Relaxed structures from a DFT study of these cases:
- an N vacancy with added 2 H near the interface of Al2SiO5 on GaN(0001)
- an N vacancy near the interface of Al2SiO5 on GaN(0001)

They can include metastable forms and reference structures, such as a clean host or a free molecule. Learned potentials proposed many of the starting structures, and made any amorphous part.

A periodic cell (Al30Ga75H6N74O76Si15, net moment 1 μB), relaxed in r2SCAN:
276
Lattice="11.4785 0 0 -0.4415 11.47 0 0.5053 -0.5656 23.5528" pbc="T T T"
N 3.59 0.937 0.01
N 0.467 1.677 0.041
N 10.281 7.859 0.046
N 7.234 8.622 0.029
N 0.996 10.15 0.022
N 2.697 3.978 0.066
N 8.072 5.568 0.06
N 9.38 10.887 0.063
Ga 8.457 0.738 0.498
Ga 5.384 1.512 0.487
Ga 7.567 3.751 0.54
Ga 3.642 7.547 0.533
Ga 10.684 3.018 0.631
Ga 4.508 4.532 0.568
Ga 1.412 5.305 0.609
Ga 9.874 6.017 0.589
Ga 6.697 6.843 0.616
Ga 0.582 8.347 0.639
Ga 5.847 9.846 0.56
Ga 2.819 10.568 0.574
Ga 2.245 2.206 0.666
Ga 8.934 9.095 0.704
Ga -0.331 11.391 0.698
N 8.463 0.705 2.473
N 5.395 1.465 2.464
N 7.592 3.76 2.504
N 4.51 4.52 2.536
N 9.821 6.054 2.546
N 3.619 7.581 2.521
N 5.844 9.898 2.524
N 2.759 10.636 2.534
N 2.291 2.212 2.588
N 10.681 3.001 2.572
N 1.421 5.313 2.556
N 6.722 6.83 2.572
N 0.561 8.351 2.571
N 8.941 9.116 2.618
N -0.349 11.393 2.614
Ga 6.707 0.205 3.167
Ga 3.642 0.944 3.173
Ga 0.522 1.722 3.214
Ga 8.904 2.487 3.16
Ga 5.829 3.247 3.152
Ga 2.748 4.021 3.168
Ga 11.139 4.788 3.196
Ga 8.044 5.544 3.171
Ga 4.945 6.309 3.166
Ga 1.887 7.077 3.209
Ga 10.268 7.832 3.204
Ga 7.154 8.613 3.2
Ga 4.076 9.36 3.173
Ga 1.008 10.135 3.217
Ga 9.343 10.912 3.203
N 6.705 0.202 5.131
N 3.623 0.962 5.125
N 0.525 1.726 5.149
N 8.914 2.483 5.115
N 5.828 3.25 5.11
N 2.74 4.025 5.12
N 11.139 4.786 5.141
N 8.046 5.544 5.13
N 4.944 6.319 5.125
N 1.878 7.082 5.148
N 10.258 7.848 5.146
N 4.065 9.378 5.139
N 9.349 10.907 5.143
N 7.152 8.617 5.154
N 0.997 10.147 5.165
Ga 11.562 -0.061 5.769
Ga 8.473 0.709 5.779
Ga 5.372 1.478 5.776
Ga 2.298 2.244 5.758
Ga 10.678 3.003 5.761
Ga 7.59 3.757 5.755
Ga 4.506 4.534 5.75
Ga 1.429 5.3 5.774
Ga 9.816 6.062 5.766
Ga 6.708 6.821 5.759
Ga 3.638 7.597 5.797
Ga 0.553 8.352 5.771
Ga 8.925 9.118 5.783
Ga 5.82 9.883 5.794
Ga 2.764 10.665 5.819
N 11.542 -0.058 7.715
N 8.481 0.703 7.73
N 5.352 1.486 7.726
N 2.261 2.275 7.697
N 10.676 3.008 7.71
N 7.591 3.753 7.712
N 4.502 4.535 7.7
N 1.427 5.318 7.722
N 9.829 6.067 7.712
N 6.708 6.817 7.711
N 0.563 8.347 7.705
N 8.936 9.111 7.741
N 3.64 7.6 7.753
N 5.814 9.877 7.756
N 2.767 10.695 7.801
Ga 6.693 0.216 8.321
Ga 0.508 1.718 8.331
Ga 5.81 3.264 8.35
Ga 11.151 4.783 8.337
Ga 8.055 5.551 8.296
Ga 8.927 2.49 8.354
Ga 2.741 4.05 8.353
Ga 4.945 6.299 8.38
Ga 1.878 7.092 8.39
Ga 10.293 7.85 8.359
Ga 7.161 8.597 8.354
Ga 0.972 10.145 8.367
Ga 9.356 10.891 8.397
Ga 3.575 1.049 8.496
Ga 4.043 9.37 8.462
N 6.702 0.215 10.249
N 8.096 5.549 10.226
N 0.526 1.693 10.296
N 8.959 2.492 10.319
N 5.811 3.241 10.303
N 2.742 4.038 10.319
N 11.175 4.764 10.29
N 4.975 6.223 10.334
N 1.895 7.078 10.337
N 10.359 7.837 10.311
N 7.19 8.564 10.303
N 4.113 9.234 10.434
N 9.342 10.876 10.383
Ga 2.393 2.151 10.686
Ga 7.607 3.793 10.838
Ga 5.4 1.437 10.938
Ga 10.725 3.009 10.945
Ga 9.853 6.05 10.851
Ga 6.739 6.77 10.878
Ga 5.9 9.865 10.902
Ga 8.45 0.724 10.952
Ga 4.494 4.484 11.041
Ga 1.436 5.292 10.966
Ga 0.615 8.332 11.046
Ga 8.954 9.037 10.999
Ga 11.502 -0.013 11.06
Ga 3.673 7.429 11.111
N 1.053 10.234 11.466
H 4.104 0.302 11.551
Ga 3.041 10.309 11.598
H 9.085 8.738 12.493
H 0.923 10.256 12.486
O 2.28 1.995 12.589
O 6.02 10.39 12.607
O 7.593 3.836 12.686
O 9.808 5.673 12.7
O 6.844 6.394 12.664
O 8.354 1.088 12.826
O 5.498 1.829 12.783
O 11.058 0.399 12.913
O 11.114 3.133 12.855
O 4.142 4.083 12.891
O 1.203 5.351 12.87
O 3.578 6.879 12.858
O 0.94 7.952 12.885
O 3.469 9.699 13.276
Al 0.667 1.765 13.442
Al 7.133 2.277 13.399
Al 11.136 4.796 13.491
Al 8.202 5.427 13.499
Al 3.862 2.12 13.551
Al 2.135 6.598 13.783
Al 9.502 0.197 13.896
O 8.131 10.096 14.042
Si 6.431 10.067 14.103
Al 6.314 6.985 14.271
Si 0.538 8.682 14.289
O 3.521 0.64 14.405
Si 4.241 4.679 14.42
O 1.297 10.102 14.487
Si 2.912 10.54 14.508
O 8.095 6.992 14.631
O 5.956 8.612 14.59
O 10.475 8.746 14.55
O 5.535 5.514 14.813
O 8.769 4.448 14.859
Al 8.787 8.6 14.87
O 0.907 1.71 15.114
O 7.116 2.366 15.075
O 4.015 3.139 15.094
O 2.942 5.45 15.112
O 6.423 -0.33 15.194
O 1.2 7.467 15.197
O 11.199 5.215 15.275
O 9.782 0.753 15.482
Si 9.763 4.736 16.024
O 3.532 10.219 16.017
O 8.587 9.212 16.44
Al 1.043 0.806 16.525
Al 11.556 6.718 16.494
Si 6.657 2.429 16.564
Al 5.591 -0.366 16.707
O 5.277 1.533 16.836
Al 3.588 2.442 16.782
O 10.11 3.352 16.856
O 0.74 10.577 16.92
Al 9.482 1.381 17.017
O 1.791 3.5 16.998
Al 2.779 5.068 16.971
O 9.692 6.096 16.955
O 6.622 3.892 17.195
O 2.675 0.984 17.26
O 7.752 1.589 17.514
O 1.446 6.151 17.482
O 11.151 8.128 17.456
Al 2.634 10.668 17.513
Al 0.243 3.233 17.717
O 4.031 3.929 17.725
O 3.872 6.646 17.695
O 6.693 6.795 17.719
Si 8.118 9.706 17.848
O 6.503 10.142 17.781
O 11.314 1.387 17.867
Si 0.363 9.42 18.013
O 9.347 -0.275 18.232
Al 8.415 6.742 18.226
O 1.997 9.073 18.267
O 4.196 10.883 18.314
Si 5.307 6.926 18.521
Al 2.39 7.334 18.473
Al 5.587 4.112 18.575
O 8.412 8.449 18.843
O 11.308 4.107 19.161
O 11.197 10.193 19.239
Al 10.729 0.162 19.251
O 8.807 5.307 19.261
O 4.959 8.328 19.284
Al 5.435 10.09 19.256
Al 7.534 1.732 19.375
O 9.162 2.538 19.396
O 5.38 5.605 19.54
O 6.203 2.835 19.619
Si 9.744 4.084 19.647
O 7.09 0.091 19.974
O 2.058 6.979 20.079
O 10.674 0.914 20.9
O 5.361 10.035 21.105
O 1.742 -0.364 21.276
O 7.669 1.994 21.325
O 1.417 2.573 21.279
O 10.101 3.805 21.274
O 2.325 4.735 21.295
O 9.384 7.319 21.281
O 6.358 7.508 21.332
O 8.053 9.876 21.341
O 4.611 2.624 21.394
O 0.243 6.014 21.446
O 0.242 8.646 21.438
O 2.941 9.069 21.351
Al 9.432 2.142 21.55
Si 6.241 2.948 21.5
Al 0.45 4.238 21.542
O 6.702 4.49 21.483
Al 5.678 5.887 21.498
Si 2.438 6.358 21.503
O 4.062 6.688 21.496
Al 4.613 8.446 21.526
Si 6.765 10.818 21.488
Al 0.831 0.999 21.741
Al 7.931 8.156 21.68
Al 3.049 3.213 21.774
Si 10.869 7.32 21.84
Si 1.524 9.6 21.799
H 4.051 0.371 22.542
H 8.533 5.014 22.593
H 9.881 10.248 22.596
N 7.183 -0.325 23.254
N 9.461 1.944 23.432
N 6.313 2.706 23.401
N 2.314 6.534 23.357
N 11.689 4.178 23.488
N 5.478 5.73 23.517
N 4.632 8.747 23.488

A periodic cell (Al30Ga75H6N74O76Si15, charge +2, net moment 1 μB), relaxed in r2SCAN:
276
Lattice="11.4785 0 0 -0.4415 11.47 0 0.5053 -0.5656 23.5528" pbc="T T T"
N 3.592 0.929 0.03
N 7.243 8.614 0.043
N 0.999 10.141 0.036
N 0.475 1.668 0.06
N 2.702 3.967 0.082
N 8.08 5.559 0.072
N 10.286 7.851 0.059
N 9.387 10.876 0.076
Ga 8.464 0.726 0.495
Ga 5.389 1.5 0.488
Ga 7.577 3.742 0.542
Ga 3.642 7.539 0.535
Ga 10.693 3.008 0.643
Ga 4.513 4.524 0.569
Ga 1.42 5.299 0.62
Ga 9.882 6.01 0.601
Ga 6.703 6.834 0.617
Ga 0.588 8.336 0.648
Ga 5.852 9.838 0.558
Ga 2.82 10.56 0.585
Ga 2.249 2.197 0.682
Ga 8.943 9.085 0.717
Ga -0.325 11.382 0.711
N 8.479 0.69 2.481
N 5.403 1.451 2.479
N 7.606 3.747 2.512
N 4.516 4.507 2.546
N 3.62 7.567 2.535
N 5.851 9.883 2.529
N 2.298 2.197 2.616
N 10.696 2.983 2.593
N 1.431 5.301 2.577
N 9.833 6.043 2.566
N 6.729 6.815 2.579
N 0.568 8.338 2.588
N 8.953 9.103 2.638
N 2.762 10.623 2.557
N -0.339 11.379 2.634
Ga 5.841 3.24 3.14
Ga 6.724 0.188 3.152
Ga 3.651 0.929 3.179
Ga 0.53 1.701 3.233
Ga 8.916 2.471 3.16
Ga 2.756 4.008 3.171
Ga 11.148 4.771 3.202
Ga 8.053 5.533 3.167
Ga 4.953 6.297 3.158
Ga 1.889 7.067 3.223
Ga 10.281 7.819 3.22
Ga 7.162 8.597 3.193
Ga 4.084 9.344 3.165
Ga 1.009 10.117 3.226
Ga 9.358 10.899 3.215
N 6.731 0.18 5.126
N 8.93 2.465 5.127
N 5.844 3.246 5.11
N 2.75 4.002 5.143
N 8.056 5.533 5.134
N 4.952 6.302 5.128
N 4.074 9.358 5.146
N 3.639 0.939 5.165
N 0.539 1.692 5.192
N 11.151 4.759 5.158
N 1.875 7.067 5.18
N 10.276 7.833 5.178
N 7.161 8.599 5.154
N 0.998 10.124 5.19
N 9.375 10.89 5.171
Ga 5.419 1.469 5.72
Ga 7.612 3.746 5.741
Ga 4.518 4.522 5.742
Ga 11.58 -0.094 5.82
Ga 8.494 0.69 5.774
Ga 2.304 2.228 5.751
Ga 10.691 2.979 5.77
Ga 1.435 5.278 5.778
Ga 9.825 6.039 5.758
Ga 6.716 6.806 5.75
Ga 3.647 7.573 5.787
Ga 0.561 8.343 5.818
Ga 8.928 9.099 5.78
Ga 5.834 9.865 5.775
Ga 2.76 10.618 5.796
N 8.502 0.682 7.737
N 5.419 1.488 7.698
N 10.704 2.967 7.738
N 7.617 3.739 7.707
N 4.508 4.523 7.708
N 1.439 5.275 7.741
N 9.841 6.034 7.71
N 6.709 6.803 7.712
N 3.644 7.578 7.748
N 8.928 9.09 7.745
N 5.818 9.867 7.744
N 11.577 -0.108 7.806
N 2.289 2.234 7.764
N 0.577 8.361 7.786
N 2.753 10.646 7.824
Ga 3.66 0.984 8.207
Ga 6.725 0.185 8.305
Ga 8.939 2.468 8.35
Ga 5.841 3.283 8.32
Ga 11.154 4.754 8.339
Ga 8.06 5.543 8.285
Ga 10.273 7.82 8.34
Ga 0.515 1.682 8.373
Ga 2.767 4.03 8.368
Ga 4.952 6.293 8.378
Ga 1.891 7.056 8.378
Ga 7.153 8.581 8.354
Ga 4.069 9.336 8.438
Ga 9.35 10.858 8.408
Ga 0.993 10.127 8.489
N 6.683 0.212 10.239
N 8.075 5.549 10.217
N 8.959 2.465 10.323
N 5.834 3.305 10.281
N 11.167 4.723 10.304
N 4.946 6.251 10.343
N 1.892 7.017 10.321
N 10.281 7.787 10.279
N 7.127 8.572 10.307
N 0.552 1.644 10.375
N 2.768 3.978 10.365
N 4.049 9.286 10.402
N 9.303 10.844 10.398
N 0.955 10.097 10.53
Ga 2.347 2.151 10.78
Ga 7.641 3.805 10.836
Ga 9.826 6.021 10.838
Ga 5.531 1.542 10.896
Ga 1.418 5.275 10.948
Ga 6.721 6.774 10.885
Ga 0.536 8.242 10.943
Ga 5.825 9.867 10.921
Ga 8.447 0.694 10.955
Ga 10.707 2.979 10.968
Ga 8.9 9 11
Ga 11.48 -0.114 11.061
Ga 4.519 4.523 11.061
Ga 3.638 7.463 11.119
H 3.208 0.551 11.332
Ga 2.725 10.3 11.364
H 9.038 8.662 12.479
O 5.968 10.428 12.606
O 5.517 1.8 12.744
O 7.597 3.83 12.681
O 9.787 5.702 12.688
O 6.813 6.379 12.669
O 8.367 1.066 12.823
O 2.141 2.44 12.798
H 1.987 3.412 12.833
O 0.914 8.047 12.754
O 11.07 0.328 12.918
O 11.017 3.125 12.899
O 4.192 4.085 12.938
O 1.194 5.285 12.885
O 3.548 6.89 12.859
O 3.319 9.844 13.033
Al 7.175 2.268 13.403
Al 11.063 4.809 13.523
Al 8.187 5.438 13.505
Al 0.456 1.751 13.589
Al 3.98 2.205 13.613
Al 2.133 6.565 13.8
Al 9.465 0.126 13.903
O 8.096 10.052 14.002
Si 6.402 10.069 14.086
O 3.36 0.711 14.174
Si 0.505 8.722 14.178
Al 6.305 7.008 14.277
O 1.24 10.139 14.418
Si 2.824 10.606 14.357
Si 4.275 4.703 14.482
O 10.446 8.759 14.463
O 8.074 6.995 14.633
O 5.884 8.625 14.558
O 8.848 4.444 14.814
O 5.559 5.541 14.857
Al 8.787 8.59 14.867
O 7.062 2.417 15.062
O 4.063 3.16 15.149
O 2.947 5.448 15.122
O 1.163 7.483 15.083
O 6.446 -0.297 15.165
O 0.843 1.751 15.209
O 11.221 5.227 15.288
O 9.75 0.782 15.442
O 3.505 10.318 15.848
Si 9.779 4.739 16.039
O 8.602 9.265 16.406
Al 0.093 6.742 16.458
Al 1.059 0.828 16.596
Si 6.668 2.448 16.576
Al 5.619 -0.349 16.681
O 5.29 1.542 16.841
Al 3.607 2.464 16.858
O 10.125 3.353 16.855
O 9.683 6.105 16.945
O 0.758 10.587 16.88
Al 9.496 1.361 17.019
O 1.819 3.51 17.044
Al 2.797 5.086 17.023
O 2.708 0.985 17.248
O 6.643 3.909 17.206
O 1.458 6.193 17.449
O 11.145 8.162 17.377
Al 2.646 10.645 17.41
O 7.767 1.595 17.499
Al 0.25 3.245 17.736
O 3.882 6.634 17.697
O 6.701 6.798 17.708
O 4.059 3.948 17.763
Si 8.134 9.715 17.831
O 6.522 10.153 17.759
O 11.323 1.393 17.891
Si 0.374 9.428 17.973
O 9.367 -0.264 18.218
Al 8.418 6.738 18.232
O 2.011 9.069 18.201
O 4.202 10.824 18.22
Si 5.322 6.927 18.52
Al 2.41 7.349 18.475
Al 5.625 4.127 18.602
O 8.436 8.454 18.809
O 11.308 4.124 19.168
Al 5.437 10.086 19.232
O 11.221 10.19 19.209
Al 10.738 0.15 19.271
O 8.806 5.305 19.262
O 4.963 8.33 19.266
Al 7.545 1.728 19.381
O 9.168 2.54 19.402
O 6.212 2.827 19.622
O 5.405 5.62 19.551
Si 9.745 4.087 19.66
O 7.09 0.083 19.957
O 2.062 6.971 20.07
O 10.677 0.904 20.912
O 5.351 10.036 21.09
O 1.739 -0.371 21.288
O 7.673 1.979 21.331
O 1.418 2.569 21.295
O 10.107 3.804 21.284
O 2.332 4.728 21.305
O 9.387 7.309 21.289
O 6.356 7.513 21.345
O 8.049 9.868 21.335
O 4.617 2.611 21.404
O 0.237 8.646 21.448
O 2.936 9.057 21.358
Si 6.245 2.938 21.511
O 6.698 4.482 21.492
Al 5.68 5.887 21.508
O 0.266 6.016 21.465
Si 2.432 6.354 21.504
O 4.06 6.687 21.502
Al 4.612 8.447 21.538
Si 6.76 10.81 21.479
Al 9.438 2.136 21.558
Al 0.458 4.233 21.559
Al 7.935 8.15 21.694
Al 0.835 0.994 21.757
Al 3.055 3.205 21.785
Si 1.522 9.595 21.809
Si 10.873 7.316 21.85
H 4.048 0.363 22.561
H 8.547 5.007 22.605
H 9.898 10.232 22.609
N 7.185 -0.336 23.254
N 9.47 1.935 23.442
N 6.321 2.696 23.414
N 2.319 6.525 23.37
N 11.695 4.17 23.507
N 5.482 5.724 23.529
N 4.633 8.743 23.5

A periodic cell (Al30Ga75H6N74O76Si15, charge -1), relaxed in r2SCAN:
276
Lattice="11.4785 0 0 -0.4415 11.47 0 0.5053 -0.5656 23.5528" pbc="T T T"
N 3.612 0.932 0.019
N 0.492 1.668 0.047
N 7.263 8.62 0.029
N 1.022 10.145 0.032
N 2.718 3.971 0.075
N 8.103 5.567 0.06
N 10.308 7.856 0.059
N 9.412 10.88 0.067
Ga 8.488 0.732 0.491
Ga 5.409 1.507 0.49
Ga 7.597 3.747 0.534
Ga 3.665 7.545 0.545
Ga 10.712 3.007 0.645
Ga 4.53 4.529 0.573
Ga 1.441 5.302 0.63
Ga 9.902 6.015 0.61
Ga 6.722 6.84 0.616
Ga 5.87 9.84 0.558
Ga 2.845 10.563 0.591
Ga 2.268 2.199 0.684
Ga 0.61 8.344 0.659
Ga 8.961 9.091 0.719
Ga -0.301 11.387 0.72
N 8.509 0.697 2.465
N 5.429 1.459 2.463
N 7.634 3.757 2.494
N 4.533 4.518 2.535
N 3.642 7.579 2.534
N 5.872 9.887 2.517
N 2.788 10.631 2.547
N 2.321 2.204 2.603
N 10.724 2.99 2.586
N 1.455 5.311 2.576
N 9.858 6.055 2.563
N 6.751 6.824 2.569
N 0.595 8.351 2.591
N 8.977 9.112 2.632
N -0.308 11.388 2.634
Ga 5.865 3.251 3.139
Ga 6.752 0.194 3.152
Ga 3.675 0.938 3.195
Ga 8.941 2.48 3.165
Ga 2.777 4.008 3.194
Ga 11.172 4.779 3.215
Ga 8.076 5.543 3.175
Ga 4.973 6.305 3.172
Ga 1.912 7.076 3.243
Ga 10.308 7.832 3.238
Ga 7.185 8.607 3.205
Ga 4.105 9.359 3.192
Ga 9.388 10.909 3.229
Ga 0.562 1.711 3.26
Ga 1.045 10.131 3.258
N 6.77 0.182 5.096
N 3.673 0.953 5.139
N 8.957 2.478 5.112
N 5.871 3.269 5.078
N 2.768 4.004 5.143
N 8.084 5.55 5.125
N 4.973 6.317 5.125
N 0.575 1.707 5.199
N 11.174 4.775 5.154
N 1.898 7.081 5.185
N 10.31 7.851 5.182
N 7.19 8.609 5.151
N 4.095 9.379 5.153
N 1.044 10.146 5.205
N 9.411 10.902 5.169
Ga 5.451 1.48 5.727
Ga 7.632 3.757 5.748
Ga 8.521 0.702 5.785
Ga 2.356 2.218 5.835
Ga 10.719 2.991 5.787
Ga 4.538 4.527 5.755
Ga 1.461 5.286 5.802
Ga 9.852 6.056 5.779
Ga 6.738 6.816 5.767
Ga 3.671 7.594 5.811
Ga 8.957 9.115 5.802
Ga 5.859 9.881 5.791
Ga 0.139 -0.078 5.856
Ga 0.598 8.37 5.854
Ga 2.806 10.67 5.883
N 5.506 1.505 7.617
N 8.553 0.695 7.724
N 10.718 2.994 7.728
N 7.646 3.769 7.688
N 4.519 4.528 7.697
N 1.454 5.292 7.746
N 9.864 6.063 7.716
N 6.727 6.812 7.713
N 5.85 9.873 7.738
N 11.614 -0.094 7.82
N 2.344 2.212 7.781
N 3.666 7.59 7.754
N 0.61 8.394 7.807
N 8.956 9.105 7.751
N 2.813 10.696 7.859
Ga 6.758 0.21 8.314
Ga 5.862 3.269 8.321
Ga 8.08 5.555 8.303
Ga 0.545 1.712 8.404
Ga 8.951 2.489 8.361
Ga 2.773 4.002 8.379
Ga 11.169 4.769 8.364
Ga 4.962 6.287 8.39
Ga 1.913 7.069 8.407
Ga 10.308 7.846 8.37
Ga 7.175 8.594 8.369
Ga 9.387 10.877 8.435
Ga 4.09 9.36 8.469
Ga 1.067 10.179 8.543
Ga 3.799 1.031 8.589
H 2.573 0.892 10.118
N 6.763 0.19 10.23
N 8.082 5.561 10.228
N 8.884 2.505 10.315
N 5.832 3.291 10.253
N 11.15 4.76 10.319
N 4.941 6.221 10.341
N 1.899 7.031 10.342
N 10.306 7.811 10.306
N 7.148 8.559 10.311
N 0.306 1.72 10.361
N 2.717 3.967 10.35
N 4.087 9.248 10.424
N 9.322 10.842 10.41
N 1.006 10.135 10.574
Ga 5.289 1.399 10.691
Ga 2.103 2.204 10.841
Ga 7.561 3.809 10.832
Ga 8.441 0.713 10.943
Ga 9.822 6.049 10.861
Ga 6.71 6.767 10.876
Ga 5.858 9.894 10.901
Ga 10.592 3.035 10.995
Ga 4.497 4.452 11.018
Ga 1.426 5.276 10.969
Ga 0.573 8.291 10.965
Ga 8.912 9.016 11.01
Ga 11.491 -0.074 11.062
Ga 3.662 7.459 11.123
Ga 2.84 10.361 11.43
H 3.844 0.354 11.544
H 9.034 8.654 12.493
O 5.955 10.374 12.621
O 5.452 1.818 12.656
O 2.187 2.096 12.703
O 7.571 3.822 12.686
O 9.77 5.678 12.713
O 6.812 6.382 12.664
O 8.345 1.073 12.819
O 0.916 8.112 12.792
O 11.073 0.346 12.926
O 11.044 3.145 12.906
O 4.136 4.099 12.878
O 1.161 5.416 12.872
O 3.575 6.911 12.875
O 3.289 9.738 13.141
Al 7.062 2.238 13.331
Al 0.59 1.769 13.499
Al 3.869 2.127 13.498
Al 11.109 4.82 13.494
Al 8.161 5.404 13.5
Al 2.137 6.625 13.784
Al 9.477 0.166 13.875
O 8.104 10.07 14.02
Si 6.406 10.054 14.096
Si 0.509 8.766 14.217
Al 6.285 6.987 14.262
O 3.519 0.669 14.389
Si 4.231 4.679 14.408
Si 2.854 10.571 14.426
O 10.453 8.748 14.539
O 1.234 10.184 14.506
O 8.062 6.988 14.632
O 5.915 8.608 14.602
O 5.517 5.518 14.823
O 8.737 4.45 14.876
Al 8.769 8.588 14.853
O 7.049 2.358 15.02
O 4.015 3.141 15.075
O 2.928 5.454 15.101
O 1.172 7.512 15.114
O 6.438 -0.333 15.194
O 0.819 1.735 15.173
O 11.178 5.236 15.276
O 9.745 0.724 15.462
O 3.506 10.221 15.942
Si 9.742 4.743 16.026
Al 0.082 6.745 16.441
O 8.578 9.203 16.428
Al 1.037 0.786 16.532
Si 6.649 2.419 16.526
Al 5.565 -0.378 16.672
Al 3.589 2.433 16.749
O 5.274 1.521 16.83
O 10.099 3.345 16.837
O 0.733 10.566 16.943
Al 9.481 1.371 16.991
O 1.793 3.506 16.985
Al 2.778 5.063 16.951
O 9.672 6.099 16.957
O 2.677 0.973 17.233
O 6.619 3.876 17.176
O 1.452 6.174 17.433
O 11.145 8.123 17.445
O 7.757 1.595 17.488
Al 2.622 10.64 17.456
Al 11.716 3.224 17.675
O 4.031 3.919 17.709
O 3.879 6.637 17.695
O 6.695 6.782 17.729
Si 8.115 9.696 17.837
O 6.502 10.13 17.777
O 11.305 1.376 17.865
Si 0.359 9.403 18.026
O 9.344 -0.284 18.226
Al 8.419 6.735 18.224
O 1.996 9.055 18.26
O 4.182 10.841 18.271
Si 5.309 6.912 18.526
Al 2.392 7.321 18.462
Al 5.588 4.099 18.557
O 8.417 8.443 18.837
O 11.312 4.105 19.118
Al 10.728 0.151 19.244
Al 5.428 10.079 19.237
O 8.818 5.305 19.271
O 4.963 8.314 19.294
O 11.187 10.173 19.252
Al 7.54 1.732 19.354
O 9.168 2.537 19.404
O 5.382 5.587 19.54
O 6.213 2.836 19.615
Si 9.764 4.083 19.636
O 7.088 0.094 19.962
O 2.075 6.953 20.07
O 10.691 0.906 20.894
O 5.369 10.032 21.094
O 1.76 -0.373 21.283
O 7.682 1.986 21.323
O 1.433 2.567 21.293
O 10.137 3.8 21.263
O 2.342 4.727 21.311
O 9.409 7.32 21.29
O 6.379 7.501 21.333
O 8.061 9.874 21.328
O 4.628 2.615 21.399
O 0.265 8.638 21.448
O 2.954 9.051 21.351
Al 9.449 2.139 21.534
Si 6.259 2.943 21.499
O 6.72 4.484 21.485
Al 5.695 5.88 21.5
O 0.266 6.008 21.46
Si 2.454 6.352 21.505
O 4.079 6.681 21.497
Al 4.631 8.439 21.522
Si 6.773 10.818 21.475
Al 0.472 4.231 21.573
Al 0.845 0.989 21.746
Al 7.952 8.156 21.679
Al 3.068 3.204 21.786
Si 1.544 9.594 21.81
Si 10.892 7.315 21.854
H 4.067 0.364 22.552
H 8.574 5.02 22.593
H 9.928 10.234 22.602
N 7.204 -0.329 23.246
N 9.491 1.94 23.422
N 6.337 2.703 23.402
N 2.337 6.529 23.366
N 11.714 4.173 23.508
N 5.5 5.728 23.519
N 4.653 8.743 23.485
